Computed values

compound & functional & remark & activation barrier from the adsorbed reactant [eV] & energy of the transition state relative to the gas-phase reactant [eV] \\
\hline
the reaction SiH2Cl2* → SiHCl2* + H* on Si-terminated Mo5Si3(110) & optB88-vdW//rev-vdW-DF2 & the same calculation in rev-vdW-DF2 missed its lab check; the barrier may be too low, as DFT didn't follow the whole path; it probably has a faster way to split & 0.00 & -1.27 \\